DFT-PBE run on wurtzite CuH, -2% biaxial strain parallel to (10-10) (remark: without LO-TO splitting) finished: highest optical phonon frequency at Γ = 1180 1/cm
DFT-PBEsol run on AlB2-type ZrB2 (space group P6/mmm) (remark: without LO-TO splitting) finished: highest optical phonon frequency at Γ = 784 1/cm